Simulation summary

HSE predicts that Rb4GeSiSe6 (Cm) has a calculated band-gap energy of 2.59 eV.
HSE gives La2GeS5 (Pbam) a calculated band-gap energy of 0.00 eV.
HSE predicts that cubic Rb4TlZn3F12 (Im-3m) has a calculated band-gap energy of 1.41 eV.
HSE gives monoclinic ScNbSi2 (P2/c) a calculated band-gap energy of 0.00 eV.
r²SCAN gives tetragonal Mg2Pd2Pt4P (I4/mmm) a calculated band-gap energy of 0.00 eV.
HSE predicts that triclinic C17H17N3OS (P-1) has a calculated band-gap energy of 2.97 eV.
HSE predicts that trigonal CsCrVCl6 (P312) has a calculated band-gap energy of 2.00 eV.
HSE predicts that BaZrCl6 (C2/c) has a calculated band-gap energy of 4.67 eV.
HSE predicts that Y6Te3Se2 (R-3m) has a calculated band-gap energy of 0.00 eV.
HSE gives C9H10ClNO5S (P-1) a calculated band-gap energy of 3.04 eV.
HSE predicts that K3Hg2Cl7 (I4/mmm) has a calculated band-gap energy of 1.69 eV.
HSE predicts that orthorhombic MgFeCrO4 (Imma) has a calculated band-gap energy of 2.74 eV.